Crystal  Space group  Theory  Remark  Result
rhombohedral FeY  #166  DFT (r2SCAN)  -  total magnetic moment per atom 0.83 Bohr magnetons per atom
hexagonal GaNiDy3Se7  #173  DFT (r2SCAN)  4f moments left out  highest magnetic moment on any atom 1.33 μB; volume magnetization μ0M 0.00 T; E(lowest non-FM order) − E(FM) -30 meV per magnetic atom